Computed values

| crystal | case | functional | remark | ⁷¹Ga NMR quadrupolar coupling parameter C_Q [MHz] | EFG tensor asymmetry |
|---|---|---|---|---|---|
| low-density amorphous InGaZnO4 (5.53 g/cm³) | Ga atom (neighbours O at 1.80, 1.81, 1.84 and 1.95 Å; nearest metal Zn at 3.06 Å; 2.32 Å from the defect) at interstitial H (charge +1; as a hydroxyl; nearest metals Ga at 2.3 Å, Zn at 2.6 Å, Zn at 2.9 Å, Zn at 3.6 Å and Zn at 3.6 Å) | DFT (r2SCAN) | such values missed their lab check; a learned potential made the glass; includes a lasting rearrangement of the glass | 22.5 | 0.32 |